Formula; Symmetry; System; Functional; Remark; Result
rhombohedral Co1 Ni2 Zn1; R-3m, no. 166; (10-10)-oriented surface, film thickness 3.6 Å; GGA-PBEsol; -; "near-Fermi-level density of states (DOS, window half-width ≈ 0.2 eV) 1.156 states/eV per atom; spin polarization near E_F -59.11 %; largest local spin magnetic moment μ_spin 1.988 μ_B"
orthorhombic As1 Mg2 N3; Cmc2₁, no. 36; S substitutional on N (next to 1 As), 1/24 substitution; r²SCAN; doubtful: the cell isn't fully relaxed; "total spin magnetic moment of the cell 1 μ_B; largest local spin magnetic moment μ_spin 0.202 μ_B"
tetragonal Al3 Cu1 Ni4; P4/mmm, no. 123; neutral missing Cu atom, relative to the pure elements, supercell of 32 atoms; HSE06; doubtful: it includes the strain energy of another functional's geometry; E_form 1.28 eV
WTiSiC3; P3m1; Ge substituting for C (next to 1 Ti and 3 W), 1 in 12; GGA-PBEsol; -; substitution energy E_sub 1.34 eV
BaAl2Sn2; P4/nmm; (100) surface, 5.1 Å film; rev-vdW-DF2; doubtful; near-Fermi-level density of states (DOS, window half-width ≈ 0.2 eV) 0.479 states/eV per atom
triclinic ordered Mg₀.₅Hg₀.₅GaAlS₃Se; P1, no. 1; -; WC; doubtful: it includes the strain energy of another functional's geometry; excess enthalpy over a mechanical mixture of P1 HgGaAlS₃Se and P1 MgGaAlS₃Se -0.577 meV per atom
monoclinic Co1 Cu2; P2/m, no. 10; (110)-oriented surface, film thickness 8.5 Å; HSE06; -; calculated E_g 0.00 eV
tetragonal Nb1 Ni8; I4/mmm, no. 139; -; r²SCAN; doubtful; formation energy -0.10 eV atom⁻¹
trigonal Ag1 Au1 In2 Pd1; P3m1, no. 156; -; r²SCAN; -; near-Fermi-level density of states (DOS, window half-width ≈ 0.4 eV) 0.371 states/eV per atom
ordered WSe₁.₅Te₀.₅; -; S substitutional on Se (site 1 of 3) in a sheet, 16.7% S doping; r²SCAN; doubtful; EA 5.27 eV
rhombohedral ordered Ga₀.₅Al₀.₅Bi; R3m, no. 160; (11-20)-oriented surface, film thickness 4.5 Å; HISS; -; calculated smallest direct gap 1.804 eV
tetragonal Co1 Pd2 Ti3; P4/mmm, no. 123; neutral antisite Ti on the Pd sublattice, 24-site supercell; GGA-PBEsol; -; "near-Fermi-level density of states (DOS, window half-width ≈ 0.4 eV) 1.236 states/eV per atom; largest local spin magnetic moment μ_spin 0.000 μ_B"
Cs2SnCl4I2; I4/mmm; -; r²SCAN; -; effective mass of electrons 0.44 m0
tetragonal Pt2 Si1; I4/mmm, no. 139; Ag substitutional on Si, 1/8 substitution; PET-OMat-S (machine-learned potential); -; substitution energy E_sub 2.56 eV
rhombohedral Al1 As6 Ga6 Sb1; R3m, no. 160; neutral antisite As on the Ga sublattice (site 3 of 6), 42-site supercell; LDA; -; calculated HOMO-LUMO gap 0.000 eV
Al1 Ga1 Se3; -; neutral antisite Al on the Ga sublattice in a sheet, relative to the pure elements, supercell of 60 atoms; r²SCAN; -; E_form -0.75 eV